Relaxed structures from a DFT study of S on N's site next to Zn on Al's site in AlN (P63mc)

They can include metastable forms, forms that only their symmetry keeps from distorting, and reference structures, such as a clean host or a free molecule. Many lattices were held, and may come from another functional. Learned potentials proposed many of the starting structures, and made any amorphous part.

A supercell with the defect (79 Al, 79 N, 1 S and 1 Zn atoms), relaxed in r2SCAN:
160
Lattice="-12.4285 0 0 6.2142 -5.3817 9.9579 -1.5536 13.4542 0" pbc="T T T"
Al -12.427 1.793 0.009
Al -6.217 1.797 0.011
Al -3.109 1.806 0.02
Al -4.662 4.486 0.004
Al -3.111 7.172 0.003
Al -7.766 9.871 0.007
Al -4.665 9.862 0.01
Al -1.55 9.867 0.014
Al -12.422 12.558 0.012
Al -9.323 12.557 0.012
Al -6.217 12.56 0.013
N -10.87 4.444 1.829
N -9.279 7.201 1.827
N -0.03 7.198 1.829
N -10.87 -0.897 1.907
N -7.767 -0.902 1.907
N -4.659 -0.89 1.907
N -1.558 -0.897 1.891
N -9.317 1.785 1.897
N -6.215 1.794 1.906
N -3.11 1.804 1.914
N 0.004 1.791 1.906
N -7.771 4.478 1.885
N -4.661 4.485 1.903
N -1.546 4.49 1.903
N -6.203 7.179 1.883
N -3.107 7.175 1.897
N -10.881 9.864 1.886
N -7.756 9.875 1.891
N -4.66 9.864 1.906
N -1.556 9.866 1.908
Al -10.866 6.283 2.12
Al -10.871 0.893 2.491
Al -7.764 0.891 2.492
Al -4.661 0.901 2.497
Al -1.557 0.893 2.479
Al -9.316 3.579 2.476
Al -6.217 3.588 2.496
Al -3.106 3.594 2.496
Al 0.005 3.582 2.48
Al -7.753 6.278 2.485
Al -4.662 6.281 2.488
Al -1.554 6.287 2.481
Al -9.314 8.984 2.489
Al -6.215 8.967 2.489
Al -3.109 8.969 2.491
Al -0.001 8.976 2.483
Al -10.875 11.655 2.496
Al -7.762 11.662 2.496
Al -4.661 11.661 2.485
Al -1.558 11.666 2.478
N -7.629 6.211 4.339
S 1.569 6.284 4.346
N -9.306 9.132 4.343
N -9.333 -1.778 4.393
N -6.19 -1.763 4.393
N -3.109 -1.796 4.39
N -0.01 -1.772 4.381
N -7.752 0.88 4.39
N -4.652 0.903 4.396
N -1.57 0.886 4.383
N 1.553 0.895 4.392
N -9.298 3.533 4.383
N -0.022 3.538 4.387
N -6.205 3.566 4.394
N -3.101 3.593 4.395
N -4.643 6.276 4.383
N -1.597 6.29 4.387
N -6.211 8.969 4.39
N -3.11 8.975 4.394
N -0.031 9.019 4.39
Al -7.763 -0.91 4.973
Al -4.649 -0.884 4.982
Al -1.564 -0.898 4.971
Al 1.549 -0.896 4.979
Al -9.298 1.75 4.978
Al -6.207 1.785 4.982
Al -3.107 1.8 4.977
Al -0.022 1.751 4.973
Al -7.755 4.482 4.978
Al -4.663 4.486 4.971
Al -1.551 4.49 4.981
Al -6.188 7.165 4.976
Al -3.14 7.182 4.983
Al -7.754 9.902 4.975
Al -4.668 9.866 4.976
Al -1.579 9.91 4.979
Al 1.56 9.881 4.986
Al 1.557 4.224 5.074
Zn -9.037 7.343 5.118
Al -0.215 7.31 5.079
N -6.213 -3.586 6.881
N -3.108 -3.595 6.875
N -0.003 -3.583 6.881
N 3.104 -3.586 6.891
N -7.77 -0.903 6.873
N -4.656 -0.894 6.889
N -1.552 -0.902 6.868
N 1.551 -0.898 6.879
N -6.212 1.789 6.888
N -3.105 1.796 6.883
N -0.001 1.788 6.871
N 3.108 1.789 6.876
N 1.551 4.45 6.922
N -7.773 4.484 6.881
N -4.66 4.491 6.869
N -1.546 4.491 6.878
N -6.212 7.172 6.884
N -3.109 7.177 6.882
N -0.028 7.192 6.927
N 3.12 7.184 7.075
Al -6.218 -1.798 7.457
Al -3.1 -1.804 7.453
Al -0.001 -1.791 7.471
Al 3.105 -1.793 7.471
Al -7.771 0.887 7.457
Al -4.657 0.898 7.472
Al -1.55 0.888 7.454
Al 1.554 0.893 7.468
Al -6.214 3.596 7.451
Al -3.108 3.599 7.451
Al -0.016 3.573 7.493
Al 3.125 3.577 7.496
Al -7.758 6.273 7.509
Al -4.664 6.281 7.473
Al -1.571 6.275 7.5
Al 1.555 6.279 7.485
Al -6.219 8.965 7.468
Al -3.109 8.97 7.473
Al 0 8.992 7.502
Al 3.107 8.983 7.511
N -3.093 -1.808 9.345
N -1.538 0.888 9.343
N -6.215 3.602 9.345
N -3.103 3.607 9.343
N -4.661 -4.485 9.371
N -1.549 -4.488 9.371
N 1.554 -4.476 9.39
N 4.656 -4.462 9.407
N -6.224 -1.8 9.353
N 0.003 -1.795 9.368
N 3.105 -1.787 9.373
N -4.656 0.898 9.395
N 1.555 0.896 9.364
N 4.648 0.891 9.35
N -0.006 3.582 9.376
N 3.112 3.585 9.385
N -7.75 6.27 9.405
N -4.657 6.283 9.37
N -1.558 6.282 9.384
N 1.536 6.268 9.387
Al -4.656 -0.938 9.898
Al -1.552 -0.901 9.95
Al -6.246 1.816 9.899
Al -3.066 1.819 9.902
Al -4.661 4.488 9.949
Al 3.104 7.176 9.936
Al -3.104 -3.596 9.955
Al 4.66 -0.897 9.955
Al 0.005 1.79 9.956
